crystal  space group  functional  result
Hf2MnRu  P4/mmm  r²SCAN  5d-projected local density of states at the Fermi level per eV per hafnium atom 0.40; 3d-projected local density of states at the Fermi level per eV per manganese atom 1.06; 4d-projected local density of states at the Fermi level per eV per ruthenium atom 0.27
La2Ni2Zn  Cmmm  r²SCAN  5d-projected local density of states at the Fermi level per eV per lanthanum atom 0.90; 4f-projected local density of states at the Fermi level per eV per lanthanum atom 0.099; 3d-projected local density of states at the Fermi level per eV per nickel atom 0.46; 3d-projected local density of states at the Fermi level per eV per zinc atom 0.017
La6Co2Al  Immm  r²SCAN  5d-projected local density of states at the Fermi level per eV per lanthanum atom 0.76; 4f-projected local density of states at the Fermi level per eV per lanthanum atom 0.083; 3d-projected local density of states at the Fermi level per eV per cobalt atom 0.54; 3p-projected local density of states at the Fermi level per eV per aluminum atom 0.62
Sc2ZrN  Immm  r²SCAN  3d-projected local density of states at the Fermi level per eV per scandium atom 0.86; 4d-projected local density of states at the Fermi level per eV per zirconium atom 0.93; 2p-projected local density of states at the Fermi level per eV per nitrogen atom 0.078
LaCu6Ge2  P4/mmm  r²SCAN  5d-projected local density of states at the Fermi level per eV per lanthanum atom 0.70; 4f-projected local density of states at the Fermi level per eV per lanthanum atom 0.088; 3d-projected local density of states at the Fermi level per eV per copper atom 0.11; 4s-projected local density of states at the Fermi level per eV per germanium atom 0.051; 4p-projected local density of states at the Fermi level per eV per germanium atom 0.32
LaRhCuGaSn  P4/nmm  r²SCAN  5d-projected local density of states at the Fermi level per eV per lanthanum atom 0.59; 4f-projected local density of states at the Fermi level per eV per lanthanum atom 0.085; 4d-projected local density of states at the Fermi level per eV per rhodium atom 0.51; 3d-projected local density of states at the Fermi level per eV per copper atom 0.089; 4s-projected local density of states at the Fermi level per eV per gallium atom 0.034; 4p-projected local density of states at the Fermi level per eV per gallium atom 0.38
Y2AlSi  P21/m  r²SCAN  4d-projected local density of states at the Fermi level per eV per yttrium atom 0.52; 3p-projected local density of states at the Fermi level per eV per aluminum atom 0.18; 3p-projected local density of states at the Fermi level per eV per silicon atom 0.11
NpFeCoP2  I-4m2  r²SCAN  6d-projected local density of states at the Fermi level per eV per neptunium atom 0.25; 5f-projected local density of states at the Fermi level per eV per neptunium atom 0.43; 3d-projected local density of states at the Fermi level per eV per iron atom 0.41; 3d-projected local density of states at the Fermi level per eV per cobalt atom 0.24; 3p-projected local density of states at the Fermi level per eV per phosphorus atom 0.11
ordered Hf1.5Zr1.5In  Pmmm  r²SCAN  5d-projected local density of states at the Fermi level per eV per hafnium atom 0.80; 4d-projected local density of states at the Fermi level per eV per zirconium atom 0.85; 5s-projected local density of states at the Fermi level per eV per indium atom 0.016; 5p-projected local density of states at the Fermi level per eV per indium atom 0.21
V4CP2N  P-3m1  r²SCAN  3d-projected local density of states at the Fermi level per eV per vanadium atom 0.97; 2p-projected local density of states at the Fermi level per eV per carbon atom 0.074; 3p-projected local density of states at the Fermi level per eV per phosphorus atom 0.14; 2p-projected local density of states at the Fermi level per eV per nitrogen atom 0.096
ScZn4Al  C2/m  r²SCAN  3d-projected local density of states at the Fermi level per eV per scandium atom 0.76; 3d-projected local density of states at the Fermi level per eV per zinc atom 0.009; 3p-projected local density of states at the Fermi level per eV per aluminum atom 0.27
Pd6InSn  P4/mmm  r²SCAN  4d-projected local density of states at the Fermi level per eV per palladium atom 0.62; 5s-projected local density of states at the Fermi level per eV per indium atom 0.19; 5p-projected local density of states at the Fermi level per eV per indium atom 0.18; 5s-projected local density of states at the Fermi level per eV per tin atom 0.16; 5p-projected local density of states at the Fermi level per eV per tin atom 0.23
CaPt3Si2  C2/m  r²SCAN  3d-projected local density of states at the Fermi level per eV per calcium atom 0.22; 5d-projected local density of states at the Fermi level per eV per platinum atom 0.20; 3p-projected local density of states at the Fermi level per eV per silicon atom 0.26
Heusler Co2MnSn  -  r²SCAN  3d-projected local density of states at the Fermi level per eV per cobalt atom 0.43; 3d-projected local density of states at the Fermi level per eV per manganese atom 0.32; 5s-projected local density of states at the Fermi level per eV per tin atom 0.025; 5p-projected local density of states at the Fermi level per eV per tin atom 0.18
Ba2AgBi2  C2/m  r²SCAN+rVV10  5d-projected local density of states at the Fermi level per eV per barium atom 0.033; 4d-projected local density of states at the Fermi level per eV per silver atom 0.007; 6s-projected local density of states at the Fermi level per eV per bismuth atom 0.008; 6p-projected local density of states at the Fermi level per eV per bismuth atom 0.056
Ca2RhAg  P4/mmm  r²SCAN  3d-projected local density of states at the Fermi level per eV per calcium atom 0.20; 4d-projected local density of states at the Fermi level per eV per rhodium atom 0.38; 4d-projected local density of states at the Fermi level per eV per silver atom 0.019
Pd8Al2Se  P4/mmm  r²SCAN  4d-projected local density of states at the Fermi level per eV per palladium atom 0.21; 3p-projected local density of states at the Fermi level per eV per aluminum atom 0.084; 4p-projected local density of states at the Fermi level per eV per selenium atom 0.46
Ag2In6Sn  C2/m  r²SCAN  4d-projected local density of states at the Fermi level per eV per silver atom 0.057; 5s-projected local density of states at the Fermi level per eV per indium atom 0.14; 5p-projected local density of states at the Fermi level per eV per indium atom 0.30; 5s-projected local density of states at the Fermi level per eV per tin atom 0.078; 5p-projected local density of states at the Fermi level per eV per tin atom 0.27
Ca3Co2Cu2As4  P-3m1  r²SCAN  3d-projected local density of states at the Fermi level per eV per calcium atom 0.21; 3d-projected local density of states at the Fermi level per eV per cobalt atom 0.69; 3d-projected local density of states at the Fermi level per eV per copper atom 0.099; 4s-projected local density of states at the Fermi level per eV per arsenic atom 0.010; 4p-projected local density of states at the Fermi level per eV per arsenic atom 0.26
Ba2In3Ga4Ge  P-4m2  r²SCAN  5d-projected local density of states at the Fermi level per eV per barium atom 0.19; 5s-projected local density of states at the Fermi level per eV per indium atom 0.027; 5p-projected local density of states at the Fermi level per eV per indium atom 0.21; 4s-projected local density of states at the Fermi level per eV per gallium atom 0.054; 4p-projected local density of states at the Fermi level per eV per gallium atom 0.24; 4s-projected local density of states at the Fermi level per eV per germanium atom 0.080
Ag3In  I4/mmm  r²SCAN  4d-projected local density of states at the Fermi level per eV per silver atom 0.044; 5s-projected local density of states at the Fermi level per eV per indium atom 0.086; 5p-projected local density of states at the Fermi level per eV per indium atom 0.54
Nb6PtAl  Pm-3  r²SCAN  4d-projected local density of states at the Fermi level per eV per niobium atom 1.46; 5d-projected local density of states at the Fermi level per eV per platinum atom 0.57; 3p-projected local density of states at the Fermi level per eV per aluminum atom 0.25
MgSn4As5  P3m1  r²SCAN+rVV10  5s-projected local density of states at the Fermi level per eV per tin atom 0.030; 5p-projected local density of states at the Fermi level per eV per tin atom 0.041; 4s-projected local density of states at the Fermi level per eV per arsenic atom 0.011; 4p-projected local density of states at the Fermi level per eV per arsenic atom 0.15
Ag2InSnSe4  Pmn21  r²SCAN+rVV10  4d-projected local density of states at the Fermi level per eV per silver atom 0.029; 5s-projected local density of states at the Fermi level per eV per indium atom 0.048; 5p-projected local density of states at the Fermi level per eV per indium atom 0.12; 5s-projected local density of states at the Fermi level per eV per tin atom 0.34; 5p-projected local density of states at the Fermi level per eV per tin atom 0.12; 4p-projected local density of states at the Fermi level per eV per selenium atom 0.20